| Formula | Space group | Case | Method | Result |
|---|---|---|---|---|
| AgCuSn | I4/mmm | (100)-oriented surface, thickness t = 4.1 Å | PBEsol | surface energy per unit area 0.92 J m-2 |
| Sn₃Si₄Ge₇ | R3m | - | PET-OMat-S (machine-learned potential) | B0 55 GPa |
| alpha-Hg₃S₂Cl₂ | - | Se_Cl, 12.5% Se doping | r2SCAN | total spin magnetic moment of the cell 1 μB; maximum atom-resolved spin moment 0.537 μB |
| InAlPSb | R3m | - | PBE | density of states within about 0.4 eV of the Fermi energy 0.094 states/eV per atom |